Compound, Symmetry, Case, Method, Remark, Result
AgCu2TaSe4, P-42m, "Mg on Cu's site, in the growth that favours it most", r2SCAN+rVV10 with HSE06 band edges, -, formation energy with Fermi level at valence band top (charge -1) 4.41 eV
PbAm2O2, I4/mmm, -, r²SCAN, -, lowest plasmon 14.55 eV; daylight through a 10 nm film 70 %
eulytine-type bismuth germanate, -, "aluminum-on-germanium substitution, growth conditions most conducive to defect formation", r2SCAN with HSE06 band edges, further charges may be stable, formation energy with Fermi level at valence band top (charge 0) 1.74 eV; formation energy with Fermi level at valence band top (charge -1) 2.50 eV
Zr4CoZn, P4/mcc, -, r2SCAN + SOC, -, magnetic anisotropy constant -0.35 MJ/m³; magnetic anisotropy energy -0.25 meV per magnetic atom
HgFeBr4, P-42c, -, r2SCAN+U+rVV10, -, field gradient Vzz (Hg) -0.99 ×10²¹ V/m²; field gradient's asymmetry (Hg) 0.00; quadrupole coupling size (Hg) 9.24 MHz; highest NQR line (Hg) 4.62 MHz
Pd5Cu4Au4, I4/m, gold-197 Mössbauer spectra, r²SCAN, -, quadrupole splitting (Au) 0.63 mm/s; field gradient Vzz (Au) 5.67 ×10²¹ V/m²; field gradient's asymmetry (Au) 0.55
LaYSc, P4/nmm, -, r²SCAN, -, highest NQR line (Sc) 1.85 MHz
La2Mn2Ni15, R-3m, -, r2SCAN + SOC, -, magnetic anisotropy constant 0.39 MJ/m³; magnetic anisotropy energy 0.036 meV per magnetic atom; magnetic anisotropy field 1.4 T; magnetic hardness parameter 1.01; bound on the energy product 96 kJ/m³
Mg3Pd3Au2, Pmmm, -, r²SCAN, -, field gradient Vzz (Au) 12.6 ×10²¹ V/m²; field gradient's asymmetry (Au) 0.89; quadrupole coupling size (Au) 167 MHz; highest NQR line (Au) 93.7 MHz
YFeRhGe2, I-4m2, -, r2SCAN + SOC, -, "orbital moments (spins along c, Fe) 0.054 μB; orbital moments (spins along c, Rh) 0.014 μB; orbital moments (spins along [1 −1 0], Fe) 0.070 μB; orbital moments (spins along [1 −1 0], Rh) 0.011 μB"
AuSi2As4, I-42m, -, r²SCAN, -, field gradient Vzz (Au) -2.87 ×10²¹ V/m²; field gradient's asymmetry (Au) 0.00; quadrupole coupling size (Au) 37.9 MHz; highest NQR line (Au) 19.0 MHz; field gradient Vzz (Si) 0.14 ×10²¹ V/m²
TlCu2TaS4, Ama2, -, GW (G₀W₀@r2SCAN), -, theoretical least direct gap 3.02 eV; quasiparticle weight at valence top 0.71; quasiparticle weight at conduction bottom 0.77; theoretical band gap with spin-orbit coupling 2.71 eV; theoretical least direct gap with spin-orbit coupling 2.72 eV